Simulation summary

Within r²SCAN, an O atom (bonded to 3 Ga; 2.76 Å from the defect) at an O vacancy holding one H (charge -1; as H on metal; the missing O was bonded to 1 In and 2 Ga; nearest metals Ga at 1.5 Å, Zn at 1.6 Å, Zn at 2.3 Å, Ga at 2.5 Å and Ga at 3.0 Å) in InGaZnO4 with an amorphous structure (remark: such values missed their lab check; a learned potential made the glass; metals trap two of the electrons, and in HSE06 such forms are almost never as stable as charge +1) is found to have a nuclear quadrupole coupling constant C_Q of ¹⁷O of 4.99 MHz and an asymmetry η_Q of the quadrupole coupling tensor of 0.28.